DFT results

Au$_2$Rb$_6$OBr$_2$ (C2/m, monoclinic)
functional: r2SCAN+rVV10
EFG tensor eigenvalue V$_{zz}$ for O: -0.79 ×10²¹ V/m²
quadrupole asymmetry parameter for oxygen: 0.88
magnitude of e²qQ/h at the O site: 0.492 MHz
highest-frequency O NQR line: 0.133 MHz
EFG tensor eigenvalue V$_{zz}$ for Br: 1.73 ×10²¹ V/m²
quadrupole asymmetry parameter for bromine: 0.03

CsPbCdCl5 (C2/c)
functional: r2SCAN+rVV10
EFG tensor eigenvalue V$_{zz}$ for Cd: -4.50 ×10²¹ V/m²
quadrupole asymmetry parameter for cadmium: 0.80